Calculations on NaMg2RuH7 (P6_3/mmc, No. 194) with r2SCAN yield a magnitude of the Mg quadrupole coupling constant of 2.23 MHz, a highest Mg NQR frequency of 0.669 MHz, an electric field gradient Vzz at Ru of 0.96 ×10²¹ V/m², an EFG asymmetry parameter η at the Ru site of 0.00, a magnitude of the Ru quadrupole coupling constant of 10.7 MHz and a highest Ru NQR frequency of 3.21 MHz.
With r2SCAN, we obtain for ScTi (Pmmn, No. 59) a plasma frequency ωp of 1.54 eV, a √⟨v_F²⟩ of 1.42 ×10⁵ m/s, an electrical resistivity times electron MFP of 31.9 ×10⁻¹⁶ Ω m², a smallest principal plasma frequency of 0.85 eV, a largest intraband plasma frequency of 2.02 eV and a ρλ product along the best axis of 18.9 ×10⁻¹⁶ Ω m².
With r2SCAN, we obtain for Ti2NbP (Cmcm, No. 63) a nearest-neighbour Ti–P distance of 2.49 Å and a nearest-neighbour Nb–P distance of 2.64 Å.
Calculations on TaRuAs (F-43m, No. 216) with r2SCAN yield a C11 of 284 GPa, a C12 of 168 GPa and a C44 of 85.8 GPa.